Computed values

| crystal | case | functional | remark | core-electron binding energy shift ΔCEBE of O 1s from the O mean in the defect-free film [eV] |
|---|---|---|---|---|
| InGaZnO₄ in the amorphous phase | O atom (neighbours Ga at 1.93 Å (which has 5 O), Zn at 1.93 Å (5 O), Zn at 1.96 Å (3 O), In at 2.54 Å (6 O); 2.88 Å from the defect) at interstitial H (charge -1; as H on metal; nearest metals Zn at 1.6 Å, Zn at 1.7 Å, In at 3.2 Å, In at 3.2 Å and Ga at 3.3 Å) | r2SCAN ΔSCF | not checked against measurements; a learned potential made the glass; usually not the lowest form at this charge; without the cell's charged background, about 0.2 eV higher per unit of positive charge | -0.31 |